DFT results

According to r2SCAN+rVV10, the reaction Ti-O + H2 → Ti-H + H-O of one molecule with one Ti-O bond in SrTiO$_3$ (amorphous) (at one 1.74 Å bond picked as typical, with the attacked Ti bonded to 5 O, and the leaving O to 1 Ti and 3 Sr at angles of 111°, 127° and 142° to the bond, before the molecule comes) (remark: a learned potential made the glass) has a partial charge of the attacked titanium from Bader analysis of 2.26 e and a net Bader charge on the departing O of -1.20 e.